First-principles data

With r2SCAN+rVV10 shifted to the HSE06 gap, we obtain for cesium strontium bromide in Pnma an absorption threshold for vertical transitions at α = 1 μm⁻¹ of 5.92 eV, a calculated absorption onset relative to the band gap of 0.06 eV, an absorption threshold for vertical transitions at α = 10 μm⁻¹ of 6.63 eV, an absorption coefficient at 589 nm from direct transitions of 0.00 per μm and an ideal solar cell efficiency η (thickness L = 0.5 μm, direct absorption) of 0.0 %. With r2SCAN shifted to the HSE06 gap, we obtain for AgPdZr2F11 in C2/m an absorption threshold for vertical transitions at α = 1 μm⁻¹ of 3.17 eV, a calculated absorption onset relative to the band gap of 0.01 eV, an absorption threshold for vertical transitions at α = 10 μm⁻¹ of 4.50 eV, an absorption coefficient at 589 nm from direct transitions of 0.00 per μm and an ideal solar cell efficiency η (thickness L = 0.5 μm, direct absorption) of 1.6 %. Calculations on UMnLi2Cl8 in P2/m with r2SCAN+U+rVV10 shifted to the HSE06 gap yield an absorption threshold for vertical transitions at α = 1 μm⁻¹ of 3.16 eV, a calculated absorption onset relative to the band gap of 0.05 eV, an absorption threshold for vertical transitions at α = 10 μm⁻¹ of 5.31 eV, an absorption coefficient at 589 nm from direct transitions of 0.00 per μm and an ideal solar cell efficiency η (thickness L = 0.5 μm, direct absorption) of 0.6 %. With r2SCAN shifted to the HSE06 gap, we obtain for Hg3K2F8 in C2/m an absorption threshold for vertical transitions at α = 1 μm⁻¹ of 4.52 eV, a calculated absorption onset relative to the band gap of 0.76 eV, an absorption threshold for vertical transitions at α = 10 μm⁻¹ of 5.70 eV, an absorption coefficient at 589 nm from direct transitions of 0.00 per μm and an ideal solar cell efficiency η (thickness L = 0.5 μm, direct absorption) of 0.0 %. Calculations on FeZnI4 in I-4 with r2SCAN+U+rVV10 shifted to the HSE06 gap yield an absorption threshold for vertical transitions at α = 1 μm⁻¹ of 3.34 eV, a calculated absorption onset relative to the band gap of 0.14 eV, an absorption threshold for vertical transitions at α = 10 μm⁻¹ of 3.65 eV, an absorption coefficient at 589 nm from direct transitions of 0.00 per μm and an ideal solar cell efficiency η (thickness L = 0.5 μm, direct absorption) of 2.1 %. With r2SCAN+U+rVV10 shifted to the HSE06 gap, we obtain for SrMnCl4 in I41/amd an absorption threshold for vertical transitions at α = 1 μm⁻¹ of 5.77 eV, a calculated absorption onset relative to the band gap of 0.05 eV, an absorption threshold for vertical transitions at α = 10 μm⁻¹ of 6.10 eV, an absorption coefficient at 589 nm from direct transitions of 0.00 per μm and an ideal solar cell efficiency η (thickness L = 0.5 μm, direct absorption) of 0.0 %. With r2SCAN shifted to the HSE06 gap with spin–orbit coupling, we obtain for InPbNaF6 in P42nm an absorption threshold for vertical transitions at α = 1 μm⁻¹ of 5.66 eV, a calculated absorption onset relative to the band gap of 0.02 eV, an absorption threshold for vertical transitions at α = 10 μm⁻¹ of 5.67 eV, an absorption coefficient at 589 nm from direct transitions of 0.00 per μm and an ideal solar cell efficiency η (thickness L = 0.5 μm, direct absorption) of 0.0 %. Calculations on Cr3P4O14 in P-1 with r2SCAN+U shifted to the HSE06 gap yield an absorption threshold for vertical transitions at α = 1 μm⁻¹ of 3.70 eV, a calculated absorption onset relative to the band gap of 1.06 eV, an absorption threshold for vertical transitions at α = 10 μm⁻¹ of 6.08 eV, an absorption coefficient at 589 nm from direct transitions of 0.00 per μm and an ideal solar cell efficiency η (thickness L = 0.5 μm, direct absorption) of 0.6 %. Calculations on CdNa3Cs3Br8 in R-3m with r2SCAN+rVV10 shifted to the HSE06 gap yield an absorption threshold for vertical transitions at α = 1 μm⁻¹ of 4.57 eV, a calculated absorption onset relative to the band gap of 0.09 eV, an absorption threshold for vertical transitions at α = 10 μm⁻¹ of 5.40 eV, an absorption coefficient at 589 nm from direct transitions of 0.00 per μm and an ideal solar cell efficiency η (thickness L = 0.5 μm, direct absorption) of 0.0 %. Calculations on BaZrAs2O8 in P-3 with r2SCAN shifted to the HSE06 gap yield an absorption threshold for vertical transitions at α = 1 μm⁻¹ of 6.20 eV, a calculated absorption onset relative to the band gap of 0.13 eV, an absorption threshold for vertical transitions at α = 10 μm⁻¹ of 6.58 eV, an absorption coefficient at 589 nm from direct transitions of 0.00 per μm and an ideal solar cell efficiency η (thickness L = 0.5 μm, direct absorption) of 0.0 %. Calculations on ScLiCl4 in P2/m with r2SCAN+rVV10 shifted to the HSE06 gap yield an absorption threshold for vertical transitions at α = 1 μm⁻¹ of 4.64 eV, a calculated absorption onset relative to the band gap of 0.12 eV, an absorption threshold for vertical transitions at α = 10 μm⁻¹ of 5.40 eV, an absorption coefficient at 589 nm from direct transitions of 0.00 per μm and an ideal solar cell efficiency η (thickness L = 0.5 μm, direct absorption) of 0.0 %. With r2SCAN+U shifted to the HSE06 gap, we obtain for ULaCa2O6 in Pc an absorption threshold for vertical transitions at α = 1 μm⁻¹ of 4.22 eV, a calculated absorption onset relative to the band gap of 0.23 eV, an absorption threshold for vertical transitions at α = 10 μm⁻¹ of 5.87 eV, an absorption coefficient at 589 nm from direct transitions of 0.00 per μm and an ideal solar cell efficiency η (thickness L = 0.5 μm, direct absorption) of 0.0 %. Calculations on C13H13ClN4O6 in P-1 with r2SCAN+rVV10 shifted to the HSE06 gap yield an absorption threshold for vertical transitions at α = 1 μm⁻¹ of 3.42 eV, a calculated absorption onset relative to the band gap of 0.03 eV, an absorption threshold for vertical transitions at α = 10 μm⁻¹ of 3.46 eV, an absorption coefficient at 589 nm from direct transitions of 0.00 per μm and an ideal solar cell efficiency η (thickness L = 0.5 μm, direct absorption) of 1.0 %. Calculations on LiInI4O12 in P-1 with r2SCAN+rVV10 shifted to the HSE06 gap yield an absorption threshold for vertical transitions at α = 1 μm⁻¹ of 4.72 eV, a calculated absorption onset relative to the band gap of 0.05 eV, an absorption threshold for vertical transitions at α = 10 μm⁻¹ of 5.11 eV, an absorption coefficient at 589 nm from direct transitions of 0.00 per μm and an ideal solar cell efficiency η (thickness L = 0.5 μm, direct absorption) of 0.0 %. Calculations on CsTmMnBr6 in P312 with r2SCAN+U+rVV10 shifted to the HSE06 gap (remark: 4f levels left out) yield an absorption threshold for vertical transitions at α = 1 μm⁻¹ of 5.16 eV, a calculated absorption onset relative to the band gap of 0.22 eV, an absorption threshold for vertical transitions at α = 10 μm⁻¹ of 5.71 eV, an absorption coefficient at 589 nm from direct transitions of 0.00 per μm and an ideal solar cell efficiency η (thickness L = 0.5 μm, direct absorption) of 0.0 %. With r2SCAN+rVV10 shifted to the HSE06 gap, we obtain for CaSO4·2H2O in C2/c an absorption threshold for vertical transitions at α = 1 μm⁻¹ of 8.28 eV, a calculated absorption onset relative to the band gap of 0.71 eV, an absorption threshold for vertical transitions at α = 10 μm⁻¹ of 9.27 eV, an absorption coefficient at 589 nm from direct transitions of 0.00 per μm and an ideal solar cell efficiency η (thickness L = 0.5 μm, direct absorption) of 0.0 %. With r2SCAN shifted to the HSE06 gap, we obtain for Na3Y3B4O12 in P63mc an absorption threshold for vertical transitions at α = 1 μm⁻¹ of 5.89 eV, a calculated absorption onset relative to the band gap of 1.23 eV, an absorption threshold for vertical transitions at α = 10 μm⁻¹ of 7.64 eV, an absorption coefficient at 589 nm from direct transitions of 0.00 per μm and an ideal solar cell efficiency η (thickness L = 0.5 μm, direct absorption) of 0.0 %. With r2SCAN shifted to the HSE06 gap, we obtain for ReBa2KN4 in P21 an absorption threshold for vertical transitions at α = 1 μm⁻¹ of 3.79 eV, a calculated absorption onset relative to the band gap of 0.14 eV, an absorption threshold for vertical transitions at α = 10 μm⁻¹ of 3.98 eV, an absorption coefficient at 589 nm from direct transitions of 0.00 per μm and an ideal solar cell efficiency η (thickness L = 0.5 μm, direct absorption) of 0.4 %. With r2SCAN shifted to the HSE06 gap, we obtain for PaSrNaO4 in Imma an absorption threshold for vertical transitions at α = 1 μm⁻¹ of 5.68 eV, a calculated absorption onset relative to the band gap of 0.50 eV, an absorption threshold for vertical transitions at α = 10 μm⁻¹ of 6.04 eV, an absorption coefficient at 589 nm from direct transitions of 0.00 per μm and an ideal solar cell efficiency η (thickness L = 0.5 μm, direct absorption) of 0.0 %. With r2SCAN shifted to the HSE06 gap, we obtain for NaClO4·H2O in C2/c an absorption threshold for vertical transitions at α = 1 μm⁻¹ of 8.43 eV, a calculated absorption onset relative to the band gap of 0.85 eV, an absorption threshold for vertical transitions at α = 10 μm⁻¹ of 9.41 eV, an absorption coefficient at 589 nm from direct transitions of 0.00 per μm and an ideal solar cell efficiency η (thickness L = 0.5 μm, direct absorption) of 0.0 %. Calculations on Bi2O6S in C2/c with r2SCAN shifted to the HSE06 gap with spin–orbit coupling yield an absorption threshold for vertical transitions at α = 1 μm⁻¹ of 3.90 eV, a calculated absorption onset relative to the band gap of 0.51 eV, an absorption threshold for vertical transitions at α = 10 μm⁻¹ of 3.95 eV, an absorption coefficient at 589 nm from direct transitions of 0.00 per μm and an ideal solar cell efficiency η (thickness L = 0.5 μm, direct absorption) of 0.1 %. Calculations on Zr4CaO9 in C2/m with r2SCAN shifted to the HSE06 gap yield an absorption threshold for vertical transitions at α = 1 μm⁻¹ of 3.89 eV, a calculated absorption onset relative to the band gap of 0.43 eV, an absorption threshold for vertical transitions at α = 10 μm⁻¹ of 6.10 eV, an absorption coefficient at 589 nm from direct transitions of 0.00 per μm and an ideal solar cell efficiency η (thickness L = 0.5 μm, direct absorption) of 0.4 %. With r2SCAN shifted to the HSE06 gap, we obtain for K3Pu(BO3)2 in C2/m an absorption threshold for vertical transitions at α = 1 μm⁻¹ of 3.26 eV, a calculated absorption onset relative to the band gap of 0.28 eV, an absorption threshold for vertical transitions at α = 10 μm⁻¹ of 5.42 eV, an absorption coefficient at 589 nm from direct transitions of 0.00 per μm and an ideal solar cell efficiency η (thickness L = 0.5 μm, direct absorption) of 2.6 %. With r2SCAN+rVV10 shifted to the HSE06 gap, we obtain for thiourea phase I (CH4N2S) an absorption threshold for vertical transitions at α = 1 μm⁻¹ of 4.60 eV, a calculated absorption onset relative to the band gap of 0.13 eV, an absorption threshold for vertical transitions at α = 10 μm⁻¹ of 4.91 eV, an absorption coefficient at 589 nm from direct transitions of 0.00 per μm and an ideal solar cell efficiency η (thickness L = 0.5 μm, direct absorption) of 0.0 %.